| compound | theory | remark | result |
|---|---|---|---|
| P63/mmc Ti2AlN(0001)/Pnma K2SO4(100) interface | r2SCAN+rVV10 | - | shortest distance across 2.17 Å; interface dipole 3.64 eV |
| bilayer with LaOBr on top of HfS2 | r2SCAN+rVV10 with HSE06 band edges | - | electron barrier from the lower sheet into the upper 2.52 eV |
| Bi2O3(−101) (bismite structure)–Tl(0001) interface | r2SCAN+rVV10 | this method failed a lab check: a work of adhesion's change between two substrates | work of separation 0.430 J/m²; work of adhesion (at most twice the metal's surface energy) 0.434 J/m²; contact angle 94.3 degrees |
| WSe2 on WSeS | r2SCAN+rVV10 with HSE06 band edges | - | electron barrier from the lower sheet into the upper 0.460 eV |
| P-3m1 CaCd2Sb2(0001) on top of Fd-3m Si(111) | r2SCAN+rVV10 with HSE06 band edges | - | valence offset (film less substrate) 0.447 eV; conduction offset (film less substrate) -0.0891 eV |
| Fm-3m Ag(110)/I-42d CuAlSe2(110) contact, lattice match 3 | r2SCAN+rVV10 with HSE06 band edges | this method failed a lab check: a barrier's change between two metals on one substrate | electron barrier 1.13 eV; hole barrier 1.18 eV |
| P21/c Co2Al9(001)/Fm-3m TiN(100) interface | r2SCAN+rVV10 | - | work of separation 1.76 J/m²; shortest distance across 1.91 Å; contact potential 1.68 eV |
| In0.5625Al0.4375As/In0.3125Ga0.6875As on InP(001) | HSE06 + spin-orbit coupling | - | electron barrier from the first layer into the second -0.411 eV; hole barrier from the first layer into the second -0.293 eV; theoretical first layer's gap 1.29 eV; theoretical second layer's gap 0.589 eV |